DFT results

## Zn2SnO4 (P4122) with Ta replacing 12.5% of the Zn atoms, i.e. 3.1×10²¹ Ta atoms per cm³, uncharged dopants in a regular array, each next to 6 oxygen atoms, r2SCAN lattice as before doping, point symmetry 1 at the dopant, SOC ignored
HSE06 on r²SCAN geometries results
remark: not checked against measurements
shift due to doping of the lowest-energy majority-spin level arising from the splitting of the valence band maximum (VBM): -0.234 eV
spectral weight w of the lowest-lying sublevel of the majority-spin valence-band edge: 11 %
energy shift on doping of the second-lowest component of the split valence band maximum in the majority-spin channel: -0.098 eV
spectral weight of the second-lowest-energy component of the split valence band maximum in the majority-spin channel: 7 %
shift on doping of the third-lowest level into which the valence band edge splits, majority spin: -0.046 eV
majority-spin spectral weight of the third-lowest split valence-band-edge level: 44 %

## 2H-WSe2 (P63/mmc) substitutionally doped with germanium to 6.7×10²⁰ cm⁻³ (2.08% of the selenium sites), bulk layered material, ordered neutral dopants, lattice constants fixed at pristine r2SCAN+rVV10 values, SOC neglected
r²SCAN on r²SCAN+rVV10 geometries results
remark: not checked against measurements; the valence band edge is ill-defined
doping-induced shift of the lowest VBM-derived level: -0.096 eV
spectral weight of the lowest sublevel of the split valence band edge: 78 %
doping shift ΔEv of the second-lowest-energy component of the split VB edge: 0.548 eV
weight of the second-lowest split VBM level in the spectral function: 20 %

## 4H-SiC (space group P6₃mc) in which Tl replaces 6.25% of the Si atoms (3.0×10²¹ cm⁻³), dopants: neutral and periodic, site: hexagonal, neighbors: 4 C, lattice: undoped r2SCAN, site symmetry: 3m, SOC: off
TASK on r²SCAN geometries results
remark: not checked against measurements; another form is close in energy, and other methods may prefer it; its carriers are neither clearly free nor bound; the valence band edge is ill-defined
shift due to doping of the lowest-energy majority-spin level arising from the splitting of the valence band maximum (VBM): -0.306 eV
spectral weight w of the lowest-lying sublevel of the majority-spin valence-band edge: 60 %
energy shift on doping of the second-lowest component of the split valence band maximum in the majority-spin channel: 0.646 eV
spectral weight of the second-lowest-energy component of the split valence band maximum in the majority-spin channel: 29 %

## GaAs:Sn (F-43m, [Sn] = 1.4×10²¹ cm⁻³, 6.25% of the As sublattice), non-SOC calculation, ordered array of neutral impurities, host at its undoped r2SCAN lattice constants
LAK on r²SCAN geometries results
remark: not checked against measurements
doping-induced shift of the lowest VBM-derived level: -0.663 eV
spectral weight of the lowest sublevel of the split valence band edge: 20 %
doping shift ΔEv of the second-lowest-energy component of the split VB edge: 0.387 eV
weight of the second-lowest split VBM level in the spectral function: 78 %